At the HSE06 hybrid DFT level, a pair made of a Ti-for-Al substitution and a Si-for-Al substitution in AlN (charge -1, spin 3/2, about C1 symmetry, nucleus: Al with 4 N at 1.89 to 1.96 Å, 2.87 Å from the atom with the most spin) (remark: the isotropic part lacks core polarization) shows a ²⁷Al principal hyperfine constant Aii (smallest in magnitude) of 10.6 MHz, a ²⁷Al principal hyperfine constant Aii (middle in magnitude) of 10.9 MHz and a largest-magnitude principal component of A(²⁷Al) of 23.0 MHz.